Computed values

[r²SCAN-D4/SMD//B3LYP-D4] aqueous reaction of HF with Ge(OH)3-NH2 (a model cluster for the oxidised surface of germanium nitride) that breaks the Ge–N bond, 3 additional explicit water molecules, 1 M etchant, associative mechanism (remark: this method missed its lab check; a structure keeps a stray imaginary mode): ΔG of TS2 vs. separated reactants (Ge–N cleavage, 25 °C) = -11.7 kJ/mol
[r²SCAN+rVV10] hydrogenated amorphous Si network (H12Si108) in which 10% of the atoms are H, reaction Si-H + H2O → Si-OH + H2 of one molecule with one Si-H bond, at one 1.49 Å bond picked as typical, with the attacked Si bonded to H at 1.49, H at 1.49, Si at 2.34 and Si at 2.36 Å, and the leaving H to 1 Si, at the transition state (remark: a learned potential made the glass): net atomic charge on the attacked Si (Bader) = 1.59 e, leaving H Bader charge = -0.55 e, net Bader charge on the reacting molecule's O = -1.37 e, Bader effective charge of the H atom that undergoes transfer = 0.49 e
[PW6B95-D3(BJ)//ωB97X-D3(BJ)] the reactant complex of the gas-phase ligand exchange Al(CH3)3 + AlI3 → Al(CH3)2I + Al(CH3)I2, singlet (remark: not checked against measurements): H(298 K) − ΣH(free reactants, 298 K) = -42.7 kJ/mol
[PBE0-D3(BJ)//ωB97X-D3(BJ)] the gas-phase ion-pair formation e⁻ + LaCl2(NCO) → LaCl(NCO)⁺ + Cl⁻ + e⁻ (remark: not checked against measurements): reaction threshold energy from thermochemistry at 0 K = 7.53 eV
[rev-vdW-DF2//r²SCAN+rVV10] bare W(110), reaction [C4H10O3P]H* + Hf(OtBu)4 → [C4H10O3P]Hf(OtBu)3* + tBuOH (Hf(OtBu)4 = tetrakis(tert-butoxo)hafnium) at a full inhibitor layer of butylphosphonic acid (bound by BuPO3H2 → PC4H10O3* + ½ H2; 5.4 per nm²), less one molecule per cell,, 1.48 nm² cell (remark: not checked against measurements; a higher saddle may lie on the way; an inhibitor lifts off the surface, over an unknown barrier; an unconfirmed saddle; the reference layer relaxed to a lower form): apparent barrier (transition state vs. separated reactants) = 0.53 eV, barrier height measured from the adsorbed state = 1.21 eV
[optB88-vdW//rev-vdW-DF2] the reaction cyclo[CCCH2CH2CHCCH2CH]* → CCH2CH2CHCCH2CHC* on Ir(211) (remark: not checked against measurements): surface reaction energy ΔE, each adsorbate in its own cell = -0.09 eV
[r²SCAN + a Boltzmann size-effect model] B20 PtAl, (110) single crystal, in-plane transport perpendicular to [001], fully diffuse surface scattering (p = 0) (remark: not checked against measurements; its bulk resistivity comes from a calculation that missed its lab check; leaves out conduction by topological surface states): square-wire resistivity at 295 K and 5 nm linewidth = 104 micro-ohm cm, square-wire resistivity at 295 K and 10 nm linewidth = 63.0 micro-ohm cm, square-wire resistivity at 295 K and 20 nm linewidth = 42.0 micro-ohm cm
[ωB97X-D3(BJ)] gaseous Si(allyl)F3⁺, doublet, cation of: (allyl)trifluorosilane: zero-point energy = 2.164 eV
[r2SCAN] a-InGaZnO4, Ga atom (bonded to 5 O; 2.79 Å from the defect) at an O vacancy holding one H (charge +1; as H on metal; the missing O was bonded to 1 In, 1 Ga and 1 Zn; nearest metals Ga at 2.0 Å, In at 2.3 Å, Zn at 2.5 Å, Ga at 2.8 Å and Ga at 3.2 Å) (remark: such values missed their lab check; a learned potential made the glass): ⁷¹Ga quadrupolar coupling constant C_Q = 17.7 MHz, EFG asymmetry parameter η = 0.06
[one-shot HSE06 on r²SCAN+rVV10 orbitals and geometries] a free-standing (-111) film of 5 cation layers cut from monoclinic (P21/c) HfO2, with 2 H2O taken up on each face per 44 Å² cell (remark: the same calculation in r2SCAN+rVV10 missed its lab check): E_surf (mean of both faces, relative to the crystal and free H2O at 0 K) = 0.23 J/m2, ΔE_ads per H2O vs. the bare slab (exothermic if negative) = -1.229 eV
[optB88-vdW//rev-vdW-DF2] AlH(CH3)Cl* dissociation to Al(CH3)Cl* + H* on the CoAl(110) surface exposing both Al and Co (remark: the same calculation in rev-vdW-DF2 missed its lab check): reaction barrier measured from the adsorbed reactant = 0.05 eV, E_TS relative to the gas-phase reactant = -2.60 eV
[r²SCAN with half a core hole] amorphous In-Ga mixed oxide with a molar In-to-Ga ratio of 1:1, O atom (neighbours Ga at 1.84 Å (which has 4 O), In at 2.02 Å (4 O), In at 2.25 Å (5 O)), non-defective cell, melt-quench realization 4, spectrum broadened by 1 eV, photon energies calibrated using the experimental ZnO peak (remark: such values missed their lab check; a learned potential made the glass): photon energy at which the O K-edge absorption cross section first reaches 0.25 Mb = 531.42 eV, normalized first moment of the O K-edge XAS spectrum over 528–548 eV = 538.89 eV, location of the 1st of 4 maxima in the O K-edge absorption cross-section = 532.8 eV, energy position of oxygen K-edge XANES peak 2 of 4 = 536.7 eV, energy position of peak 3 of 4 in the O K-edge absorption spectrum = 540.5 eV, location of the 4th of 4 maxima in the O K-edge absorption cross-section = 547.0 eV
[r2SCAN] α-Al2O3 (R-3c, rhombohedral), Si_Al-N_O pair, charge 0, C1 symmetry, local vibrational mode: the only one, mainly a stretch of Si-N (remark: its lab check passed, but had no case like this): isotopic shift in harmonic frequency on replacing the defect's ¹⁴N with ¹⁵N = -23.6 cm^-1, Δω_harm (²⁸Si→³⁰Si at defect Si) = -3.5 cm^-1
[scalar-relativistic ωB97M-V] isolated neutral Pt–Bi atom pair, lowest-energy electronic solution found, vs. two non-interacting atoms (remark: not checked against measurements): interaction energy at a separation of 1 Å = 398.7 eV, interaction energy at a separation of 1.1 Å = 255.6 eV
[PBEsol] Cu_n (n = 5) on an α-cristobalite SiO2(101) slab carrying 4.9 surface Si-CH3 units per nm², most stable configuration found, no reaction with the surface (remark: the same calculation in r2SCAN+rVV10 missed its lab check): energy gain per atom on clustering of isolated adatoms (positive if clustering is favorable) = 1.75 eV, reaction energy for cluster(N) → cluster(N−1) + isolated adatom, all adsorbed = 2.07 eV, E_f/atom, referenced to the bulk metal = 1.98 eV, E_b/n relative to isolated gas-phase atoms (positive = bound) = 2.10 eV, fragmentation energy, N → 3 + 2 atoms, both fragments adsorbed = 2.07 eV
[PBEsol] ZnO, vanadium-for-Zn substitution, charge state +3: V self-force constant along the softest principal axis = 40.8 eV/Å², on-site force constant of V along the intermediate principal axis = 42.5 eV/Å², on-site force constant of V along the stiffest direction = 42.5 eV/Å²
[transition-state theory on RPBE-D3(0) on r²SCAN+rVV10 geometries] one Xe atom on free-standing graphene with a ten-atom hole (two fused rings) whose 8 rim atoms each carry one H (remark: not checked against measurements; rough, by a factor of ten or more; no tunnelling): log10(k/s⁻¹) for crossing the permeation barrier, per pore, from the gas at 1 bar and 25 °C = 0.3, log10(k/s⁻¹) for crossing the permeation barrier, per pore, from the gas at 1 bar and 400 °C = 3.5
[scalar-relativistic LDA] isolated neutral P–Cr atom pair, lowest-energy electronic solution found, vs. two non-interacting atoms (remark: not checked against measurements): interaction energy at a separation of 1.1 Å = 36.87 eV, interaction energy at a separation of 1.2 Å = 22.52 eV, interaction energy at a separation of 1.3 Å = 13.39 eV, interaction energy at a separation of 1.4 Å = 7.062 eV, interaction energy at a separation of 1.5 Å = 2.773 eV, interaction energy at a separation of 1.6 Å = -0.016 eV
[transition-state theory on optB88-vdW//r²SCAN+rVV10] clean Ru(0001), reaction Ru(PhEt)(Et-chd) → Ru(PhEt)* + Et-chd* (Ru(PhEt)(Et-chd) = (1-ethyl-1,4-cyclohexadiene)(ethylbenzene)ruthenium) at a full inhibitor layer of butylphosphonic acid (bound by BuPO3H2 → PC4H10O3* + ½ H2; 5.7 per nm²), in-plane cell area 1.57 nm², pressure of the gas 10 Pa (remark: not checked against measurements; a surface atom is drawn up, over an unknown barrier; crowded by its periodic images; from a constrained structure, not a true saddle; its electronic state is in doubt; the reference layer relaxed to a lower form; with estimated vibrations): log10 of the first-order rate constant for reaction of the adsorbed species, in s⁻¹, at 250 °C = -53.4
[r²SCAN+rVV10] a free-standing (101) film of 5 cation layers cut from tetragonal (P42/nmc) ZrO2, indexed on a 3.6 × 3.6 × 5.2 Å cell, with 1 HF taken up on each face per 45 Å² cell (remark: not checked against measurements): average bond length in cation layer 1 from the surface (averaged over both surfaces) = 2.127 Å, average bond length in cation layer 2 from the surface (averaged over both surfaces) = 2.159 Å, average bond length in cation layer 3 from the surface (averaged over both surfaces) = 2.159 Å
[r2SCAN] amorphous In-Zn mixed oxide with a molar In-to-Zn ratio of 1:5, In atom (with a share of the trapped electrons; neighbours O at 2.09, 2.18, 2.24 and 2.38 Å; nearest metal In at 2.80 Å; 2.05 Å from the defect) at an O vacancy holding one H (charge -1; as H on metal; the missing O was bonded to 3 In; nearest metals In at 2.1 Å, In at 2.1 Å, In at 2.3 Å, In at 3.5 Å and Zn at 3.5 Å) (remark: such values missed their lab check, which had only other elements; a learned potential made the glass; it may ionize in a larger cell; metals trap two of the electrons, and in HSE06 such forms are almost never as stable as charge +1): ¹¹⁵In quadrupolar coupling constant C_Q = 380 MHz, EFG asymmetry parameter η = 0.61
[r²SCAN + one-dimensional multiphonon theory with HSE06 coupling] GaAs, V_As defect, spin magnetic moments of 1 and 0 μB in charge states 0 and -1, respectively (remark: one charge is never the lowest (negative U); one vibration describes it poorly; such values missed their lab check badly, and real capture can be far faster): direct nonradiative multiphonon electron capture cross section at T = 300 K, initial charge state 0 = 6.5e-15 cm²
[r²SCAN+rVV10//rev-vdW-DF2] AlH(CH3)F* dissociation to AlH(CH3)* + F* on the RhAl(110) surface exposing both Al and Rh (remark: the same calculation in rev-vdW-DF2 missed its lab check; the saddle has no imaginary mode on a rigid slab): reaction barrier measured from the adsorbed reactant = 1.00 eV, E_TS relative to the gas-phase reactant = -2.10 eV
[r²SCAN+rVV10] single Ir adatom on 4H-SiC(0001), with one H on each top Si atom, incl. any reaction with the surface (remark: this method missed its lab check; it reacts with the surface, and a lower structure may well be missing): energy gain on adsorption of an isolated atom, E(slab) + E(free atom) − E(adatom/slab) = 4.74 eV
[r²SCAN on HSE06 geometries] hexagonal La2O3 (P-3m1), vacancy of O, charge -1, spin 1/2, on the O site with 6 La at a mean 2.73 Å, about C3v symmetry, nucleus: La with 7 O at 2.37 to 2.82 Å, with the most spin, mean of 3 alike (remark: hardly checked against measurements for such a metal; this charge is never the stable one; the defect's images may have set the spin's place; the orbital term is left out, and may be large; the isotropic part lacks core polarization): A_iso(¹³⁹La) = -2.22 MHz, ¹³⁹La dipolar hyperfine term A_dip (A∥ = A_iso + 2A_dip) = 4.40 MHz
[LDA on PBEsol geometries] amorphous Ru80Si20, melt-quenched (remark: a learned potential made the glass): DOS(E_F) = 0.89 states/(eV atom)
[RPA@PBEsol//r²SCAN+rVV10] HCl-treated bixbyite In2O3(111) (bare before treatment, 0.6 HCl/nm² adsorbed), reaction HCl(g) → HCl(surface, split or whole), lateral cell area of 1.78 nm² (remark: not checked against measurements): cumulative average reaction energy up to this coverage, starting from zero = -2.48 eV
[rev-vdW-DF2] Ta(NH3)Br5* → Ta(HBr)(NH2)Br4* on the N-terminated ε-TaN(10-11) surface (remark: this method missed its lab check; the path may rise further; only an estimate, as no saddle converged; the top lies below the separated reactants or products): reaction barrier measured from the adsorbed reactant = 0.17 eV
[r²SCAN+rVV10] cubic rocksalt (B1) Al0.75Sc0.25N with 2.08% lanthanum substitution on the cation sublattice, zero stress, one Al35Sc12LaN48 special quasirandom structure (SQS): average Bader charge of Al = 2.52 e, average Bader charge of Sc = 1.89 e, average Bader charge of La = 1.73 e, average Bader charge of N = -2.35 e
[scalar-relativistic LDA] isolated neutral Si–Cu atom pair, lowest-energy electronic solution found, vs. two non-interacting atoms (remark: not checked against measurements): interaction energy at a separation of 1.8 Å = -2.321 eV, interaction energy at a separation of 2 Å = -3.177 eV
[r²SCAN+rVV10] Si-doped polar orthorhombic HfO2 (Pca2₁) with Si on 6.25% of cation sites, uniform switching with polar-spacer interchange, (001) film, ε_biax = 0%, one quasirandom Hf30Si2O64 cell: transition-state volume per cation = 33.22 Å3, calculated energy gap (at the transition state) = 5.04 eV
[r2SCAN] an O vacancy with added NH near the interface of amorphous Al2O3 on amorphous InGaZnO4, 5.1 Å into the amorphous Al2O3 from interface 1 (remark: one site in one model; a nearby site is lower; a lower state of another sort isn't counted; a lower structure may be missing; not checked against measurements): passivation reaction energy (negative if exothermic) exchanging atoms with N2 molecules and H2 molecules, Fermi level at mid-gap of amorphous InGaZnO4 = 0.05 eV, ΔE_rxn for passivation from NH3 releasing H2 (exothermic negative), at mid-gap E_F of amorphous InGaZnO4 = 1.03 eV